Computed values

| formula | space group | system | functional | m_e* [m_0] |
|---|---|---|---|---|
| SSeW | P-6m2 | -3% biaxial strain parallel to (0001), zero out-of-plane strain | SCAN | 0.38 |
| BeBrCl | Ima2 | +1% uniaxial deformation along [001] | PBE+D3(BJ) | 0.42 |